Calculated properties

Q: What does r2SCAN on r2SCAN+rVV10 geometries give for a C atom (bonded to O and Mo, and to O of the surface) of intact adsorbed Mo(CO)6 on clean m-HfO₂(001) (coverage 0.95 × 10¹⁴ cm⁻²) (remark: the surface is metastable, as it has a lower form; a bond of the surface opens)?
A: The Bader charge on C in the ground state is 1.18 e, the QTAIM charge of C in the presence of the core hole, including the hole's charge is 0.36 e and the adsorbate's uptake of Bader electrons in response to core ionisation (overstates the charge transfer) is 0.73.

Q: What does r2SCAN on r2SCAN+rVV10 geometries give for a C atom (bonded to 3 H and C; one of 2 alike) of intact adsorbed SiH3(NEt2) on H_fcc/Ru(0001) at θ_H = 1 (coverage 0.99 × 10¹⁴ cm⁻²) (remark: the hole is probably overscreened in this small cell)?
A: The QTAIM charge of C in the presence of the core hole, including the hole's charge is -1.10 e and the adsorbate's uptake of Bader electrons in response to core ionisation (overstates the charge transfer) is 0.38.

Q: What does r2SCAN on r2SCAN+rVV10 geometries give for a C atom (in C2H5; bonded to 3 H and C; one of 2 alike) of reacted GaEt3 (split into C2H5Ga (on Ir) and 2 × C2H5 (on Ir)) on clean Ir(111) (coverage 0.98 × 10¹⁴ cm⁻²) (remark: other products may be lower)?
A: The Bader charge on C in the ground state is -0.03 e, the QTAIM charge of C in the presence of the core hole, including the hole's charge is -1.13 e and the adsorbate's uptake of Bader electrons in response to core ionisation (overstates the charge transfer) is 0.59.

Q: What does r2SCAN give for a carbon interstitial defect (Cᵢ) in TiRu [Pm-3m] (lowest-energy site, C coordinated by 2 Ru and 4 Ti)?
A: The net Bader charge of carbon is -1.48 e and the C Bader volume is 9.3 Å^3.